DFT results

1. orthorhombic Sn1 Y1 Zr2 (space group Cmcm): r²SCAN volume-normalized absorption cross section of a small nanosphere in water (400–700 nm) 16 μm²/μm³, volume-normalized absorption cross section of a small nanosphere in water (700–1350 nm) 5.1 μm²/μm³
2. orthorhombic Ga2 Pt3 Rh1 (space group Pmc2₁): r²SCAN volume-normalized absorption cross section of a small nanosphere in water (400–700 nm) 16 μm²/μm³, volume-normalized absorption cross section of a small nanosphere in water (700–1350 nm) 3.9 μm²/μm³
3. hexagonal Hf6 Pd1 Sb2 (space group P6̄2m): r²SCAN volume-normalized absorption cross section of a small nanosphere in water (400–700 nm) 15 μm²/μm³, volume-normalized absorption cross section of a small nanosphere in water (700–1350 nm) 4.1 μm²/μm³
4. rhombohedral Al1 Pd3 Zn3 (space group R3̄m): r²SCAN volume-normalized absorption cross section of a small nanosphere in water (400–700 nm) 35 μm²/μm³, volume-normalized absorption cross section of a small nanosphere in water (700–1350 nm) 2.6 μm²/μm³
5. tetragonal Al1 Ge1 Mn6 (space group P4/mmm): r²SCAN volume-normalized absorption cross section of a small nanosphere in water (400–700 nm) 15 μm²/μm³, volume-normalized absorption cross section of a small nanosphere in water (700–1350 nm) 4.8 μm²/μm³
6. V5Si (space group Cmmm): r²SCAN volume-normalized absorption cross section of a small nanosphere in water (400–700 nm) 9.6 μm²/μm³, volume-normalized absorption cross section of a small nanosphere in water (700–1350 nm) 4.7 μm²/μm³
7. HfTiSnC (space group P-6m2): r²SCAN volume-normalized absorption cross section of a small nanosphere in water (400–700 nm) 13 μm²/μm³, volume-normalized absorption cross section of a small nanosphere in water (700–1350 nm) 6.9 μm²/μm³
8. monoclinic Ag1 Ge2 Sr2 (space group C2/m): r²SCAN volume-normalized absorption cross section of a small nanosphere in water (400–700 nm) 14 μm²/μm³, volume-normalized absorption cross section of a small nanosphere in water (700–1350 nm) 6.0 μm²/μm³
9. orthorhombic C2 Ge1 V4 (space group Cmcm): r²SCAN volume-normalized absorption cross section of a small nanosphere in water (400–700 nm) 14 μm²/μm³, volume-normalized absorption cross section of a small nanosphere in water (700–1350 nm) 4.3 μm²/μm³
10. orthorhombic Ag1 Ga4 (space group Imma): r²SCAN volume-normalized absorption cross section of a small nanosphere in water (400–700 nm) 5.4 μm²/μm³, volume-normalized absorption cross section of a small nanosphere in water (700–1350 nm) 1.3 μm²/μm³
11. orthorhombic Al4 Ba2 Cu1 Pd1 (space group Amm2): r²SCAN volume-normalized absorption cross section of a small nanosphere in water (400–700 nm) 21 μm²/μm³, volume-normalized absorption cross section of a small nanosphere in water (700–1350 nm) 8.1 μm²/μm³
12. orthorhombic As1 Rh2 Sn1 (space group Pmn2₁): r²SCAN volume-normalized absorption cross section of a small nanosphere in water (400–700 nm) 12 μm²/μm³, volume-normalized absorption cross section of a small nanosphere in water (700–1350 nm) 3.6 μm²/μm³
13. hexagonal Ge3 Hf1 P1 Rh6 (space group P6̄m2): r²SCAN volume-normalized absorption cross section of a small nanosphere in water (400–700 nm) 12 μm²/μm³, volume-normalized absorption cross section of a small nanosphere in water (700–1350 nm) 4.0 μm²/μm³
14. monoclinic Cu2 In1 La8 (space group C2/m): r²SCAN volume-normalized absorption cross section of a small nanosphere in water (400–700 nm) 18 μm²/μm³, volume-normalized absorption cross section of a small nanosphere in water (700–1350 nm) 3.8 μm²/μm³
15. tetragonal Ni2 Sb2 Tb1 (space group P4/nmm): r²SCAN volume-normalized absorption cross section of a small nanosphere in water (400–700 nm) 17 μm²/μm³, volume-normalized absorption cross section of a small nanosphere in water (700–1350 nm) 6.8 μm²/μm³
16. Hf4NbPd3 (space group P4/mmm): r²SCAN volume-normalized absorption cross section of a small nanosphere in water (400–700 nm) 25 μm²/μm³, volume-normalized absorption cross section of a small nanosphere in water (700–1350 nm) 4.0 μm²/μm³
17. orthorhombic Pd1 Ru1 Sc1 Zn1 (space group Pmmm): r²SCAN volume-normalized absorption cross section of a small nanosphere in water (400–700 nm) 12 μm²/μm³, volume-normalized absorption cross section of a small nanosphere in water (700–1350 nm) 5.1 μm²/μm³
18. tetragonal Al5 La4 Sr1 (space group P4/mmm): r²SCAN volume-normalized absorption cross section of a small nanosphere in water (400–700 nm) 14 μm²/μm³, volume-normalized absorption cross section of a small nanosphere in water (700–1350 nm) 3.5 μm²/μm³
19. cubic Mo3 N1 Zn3 (space group Fd3̄m): r²SCAN volume-normalized absorption cross section of a small nanosphere in water (400–700 nm) 9.5 μm²/μm³, volume-normalized absorption cross section of a small nanosphere in water (700–1350 nm) 2.9 μm²/μm³
20. tetragonal C5 Ta1 Ti4 (space group I4/m): r²SCAN volume-normalized absorption cross section of a small nanosphere in water (400–700 nm) 9.4 μm²/μm³, volume-normalized absorption cross section of a small nanosphere in water (700–1350 nm) 7.9 μm²/μm³
21. tetragonal Ba4 Hf1 Nb9 O18 (space group P4/mmm): r²SCAN volume-normalized absorption cross section of a small nanosphere in water (400–700 nm) 17 μm²/μm³, volume-normalized absorption cross section of a small nanosphere in water (700–1350 nm) 7.3 μm²/μm³
22. orthorhombic Ba1 Ca1 Ga3 (space group Cmcm): r²SCAN volume-normalized absorption cross section of a small nanosphere in water (400–700 nm) 18 μm²/μm³, volume-normalized absorption cross section of a small nanosphere in water (700–1350 nm) 6.2 μm²/μm³
23. cubic Ga12 Pd1 Tb4 (space group Im3̄m): r²SCAN volume-normalized absorption cross section of a small nanosphere in water (400–700 nm) 11 μm²/μm³, volume-normalized absorption cross section of a small nanosphere in water (700–1350 nm) 3.6 μm²/μm³
24. monoclinic Cl2 Po2 Th1 (space group C2/m): r2SCAN+rVV10 volume-normalized absorption cross section of a small nanosphere in water (400–700 nm) 21 μm²/μm³, volume-normalized absorption cross section of a small nanosphere in water (700–1350 nm) 5.4 μm²/μm³